DFT results

Au, (001) surface, 14.6 Å slab by revPBE (remark: doubtful: it includes the strain energy of another functional's geometry) => E_surf 1.02 J m⁻²; vs measured: Au (Fm-3m): mean surface energy 1.35 J/m²
R-Nb2O5 in C2/m, (110) surface, 11.0 Å film by MACE-MPA-0 (machine-learned potential) => E_surf 0.63 J m⁻²